Simulation summary

LiRuF$_{6}$ (P312), biaxial ε$_{∥}$ = -1.2%, (0001) plane by DD-RSH-CAM → calculated energy band gap 7.6 eV
LaRu$_{2}$GeP (I4mm) by PET-OMat-S (machine-learned potential) (remark: without LO-TO splitting) → highest optical phonon frequency at Γ 348 cm⁻¹